Calculated properties

Task: estimate the PBEsol ΔSCF on r²SCAN+rVV10 geometries result for a surface Ta atom (bonded to 5 N, and to Cl of the adsorbate; 0.6 Å below the adsorbate-free surface's top heavy atom; one of 3 alike) beside reacted SiHCl3 (split into Cl2HSi (on Ta) and Cl (on Ta)) on distorted cubic TaN(100) without adsorbates (coverage 0.65 per nm²) (remark: its lab check passed, but had no case like this; the thin slab distorts; the surface is metastable, as it has a lower form; the slab is probably too thin, so it may be 0.4 eV off; its calibration, in a metal, may not carry over; other products may be lower).
Answer: binding energy of the Ta 4f7/2 photoemission line (zero at the Fermi level, calibrated using one measured line) 23.85 eV